DFT results

| formula | case | theory | remark | surface work function prior to functionalisation [eV] |
|---|---|---|---|---|
| clean β-Mo2N(001) slab | ordered monolayer of the amine C6H7N (R-NH2 → RNH2*, R = phenyl), Γ = 3.69 molecules nm⁻², 2/cell | rev-vdW-DF2 | not checked against measurements; r2SCAN+rVV10's magnetism here may be an artefact | 4.14 |
| Cu(100) (clean surface) | ordered monolayer of the amine C6H7N (R-NH2 → RNH2*, R = phenyl), Γ = 3.94 molecules nm⁻², 2/cell | rev-vdW-DF2 | not checked against measurements | 4.82 |
| bare CoSi2(111), ending in a Si-Co-Si trilayer | ordered monolayer of the phosphonic acid C4H11O3P (R-PO(OH)2 → RPO3H* + ½ H2, R = butyl), Γ = 3.28 molecules nm⁻², 2/cell | r2SCAN+rVV10 on rev-vdW-DF2 geometries | not checked against measurements | 5.34 |
| Au(111) (clean surface) | ordered monolayer of the carboxylic acid C12H24O3 (R-COOH → RCOO* + ½ H2, R = 11-hydroxyundecyl), Γ = 4.58 molecules nm⁻², 1/cell | optB88-vdW on rev-vdW-DF2 geometries | not checked against measurements; noisy by about 0.05 eV; without the herringbone reconstruction | 5.46 |
| Al(111) (clean surface) | ordered monolayer of the carboxylic acid C5H10O2 (R-COOH → RCOO* + ½ H2, R = butyl), Γ = 4.84 molecules nm⁻², 1/cell | r2SCAN+rVV10 on rev-vdW-DF2 geometries | not checked against measurements | 4.21 |
| bare NiAl(110) | ordered monolayer of the phosphonic acid C12H27O3P (R-PO(OH)2 → RPO3* + H2, R = dodecyl), 3.46 molecules per nm², 2 per cell | r2SCAN+rVV10 on rev-vdW-DF2 geometries | not checked against measurements | 4.87 |
| clean Ta-terminated θ-TaN(0001) | ordered monolayer of the thiol C8H18S (R-SH → RS* + ½ H2, R = octyl), Γ = 4.48 molecules nm⁻², 1/cell | BEEF-vdW on rev-vdW-DF2 geometries | not checked against measurements | 5.26 |
| Rh(111) (clean surface) | ordered monolayer of the carboxylic acid C7H6O2 (R-COOH → RCOO* + ½ H2, R = phenyl), Γ = 4.6 molecules nm⁻², 2/cell | optB88-vdW on rev-vdW-DF2 geometries | not checked against measurements; noisy by about 0.05 eV | 5.45 |
| Ir(111) (clean surface) | ordered monolayer of the phosphonic acid C2H7O3P (R-PO(OH)2 → RPO3H* + ½ H2, R = ethyl), Γ = 5.24 molecules nm⁻², 1/cell | optB88-vdW on rev-vdW-DF2 geometries | not checked against measurements; noisy by about 0.05 eV | 5.77 |
| bare Ni(111) | ordered monolayer of the carboxylic acid C9H18O2 (R-COOH → RCOO* + ½ H2, R = octyl), 4.81 molecules per nm², 1 per cell | optB88-vdW on rev-vdW-DF2 geometries | not checked against measurements; noisy by about 0.05 eV | 5.38 |
| adsorbate-free RuO2(110) | ordered monolayer of the thiol C8H18S (R-SH → RS* + H*, R = octyl, H* on a surface anion), Γ = 3.4 molecules nm⁻², 2/cell | BEEF-vdW on rev-vdW-DF2 geometries | not checked against measurements; r2SCAN+rVV10's magnetism here may be an artefact | 5.79 |
| Pd(111) (clean surface) | ordered monolayer of the amine C8H19N (R-NH2 → RNH2*, R = octyl), Γ = 3.81 molecules nm⁻², 1/cell | optB88-vdW on rev-vdW-DF2 geometries | not checked against measurements; r2SCAN+rVV10's magnetism here may be an artefact; noisy by about 0.05 eV | 5.59 |
| bare Ti(0001) | ordered monolayer of the carboxylic acid C11H5F17O2 (R-COOH → RCOO* + ½ H2, R = 1H,1H,2H,2H-perfluorodecyl), 2.69 molecules per nm², 1 per cell | r2SCAN+rVV10 on rev-vdW-DF2 geometries | not checked against measurements; r2SCAN+rVV10's magnetism here may be an artefact | 4.62 |
| Ag(111) (clean surface) | ordered monolayer of the amine C4H11N (R-NH2 → RNH2*, R = butyl), Γ = 5.56 molecules nm⁻², 2/cell | rev-vdW-DF2 | not checked against measurements | 4.77 |
| bare WC(0001), ending in W | ordered monolayer of the carboxylic acid C19H38O2 (R-COOH → RCOO* + ½ H2, R = octadecyl), Γ = 3.9 molecules nm⁻², 2/cell | optB88-vdW on rev-vdW-DF2 geometries | not checked against measurements; noisy by about 0.05 eV | 5.10 |
| Ta(110) (clean surface) | ordered monolayer of the alcohol C12H26O (R-OH → RO* + ½ H2, R = dodecyl), Γ = 3.72 molecules nm⁻², 2/cell | optB88-vdW on rev-vdW-DF2 geometries | not checked against measurements; noisy by about 0.05 eV | 5.00 |